Calculated properties

Calculations on Cr substituting for Hf in monoclinic HfO2 (space group P21/c) (charge 0, spin 1, about C1 symmetry, nucleus: O with 1 Cr at 1.81 Å and 2 Hf at 2.21 to 2.23 Å, 1.81 Å from the atom with the most spin) with HSE06 yield a Fermi contact hyperfine coupling a_iso of ¹⁷O of 6.63 MHz, a ¹⁷O anisotropic hfi parameter (A∥ − a)/2 of -6.58 MHz, a spin density integrated over the atom's Voronoi cell of -0.058 electrons, a spin-up minus spin-down s occupation in the atom's PAW sphere of -0.002 electrons and a p-orbital spin population in the atom's PAW sphere of -0.063 electrons.
Calculations on C on O's site next to interstitial H in α-quartz SiO2 (space group P3221) (charge 0, spin 1/2, about C1 symmetry, nucleus: O with 2 Si at 1.61 to 1.62 Å, 2.85 Å from the atom with the most spin) with r2SCAN on HSE06 geometries (remark: in a test radical the isotropic part was over 25% off the all-electron value) yield a Fermi contact hyperfine coupling a_iso of ¹⁷O of -3.50 MHz and a ¹⁷O anisotropic hfi parameter (A∥ − a)/2 of -4.05 MHz.